According to r²SCAN, an O atom (neighbours In at 2.08 Å (which has 4 O), In at 2.21 Å (5 O), In at 2.32 Å (6 O), In at 2.34 Å (4 O); 3.19 Å from the defect) at an O vacancy holding one H (charge 0; as H on metal; the missing O was bonded to 1 In and 3 Zn; nearest metals Zn at 2.0 Å, Zn at 2.0 Å, In at 2.2 Å, Zn at 2.8 Å and In at 3.0 Å) in amorphous In-Ga-Zn oxide (In:Ga:Zn = 3:1:1) (remark: not checked against measurements; a learned potential made the glass; it may ionize in a larger cell; this form is never the stable one in HSE06) has an isotropic ¹⁷O hyperfine coupling of -125 MHz, a principal ¹⁷O hyperfine value (smallest in size) of -105 MHz, a principal ¹⁷O hyperfine value (middle in size) of -105 MHz and a principal ¹⁷O hyperfine value (largest in size) of -164 MHz.